We ran r2SCAN on the Pb_{Tl} defect in rhombohedral I2RbTl (R3m, rhombohedral) (substitution level 1/7) and found that its substitution energy is 1.7 eV. When the Sb_{Sn} defect in trigonal HfS2Se2Sn (P-3m1, trigonal) (substitution level 1/4) is calculated with r²SCAN+D3(BJ), the substitution energy is 1.1 eV.